Calculated properties

Calculations on a single Pd adatom on one layer of pseudomorphic Pd on Cu(111) with transition-state theory on r²SCAN+rVV10 (remark: not checked against measurements; the adatom is metastable, as it's lower once it enters or rearranges the surface; the added element's arrangement is assumed; the prefactor is assumed, and may be tenfold off) yield a single-path rate of place exchange between adatom and surface atom at 25 °C of 0.0097 s⁻¹, a single-path rate of place exchange between adatom and surface atom at 100 °C of 11 s⁻¹, a single-path rate of place exchange between adatom and surface atom at 250 °C of 40000 s⁻¹ and a single-path rate of place exchange between adatom and surface atom at 400 °C of 3.9e+06 s⁻¹.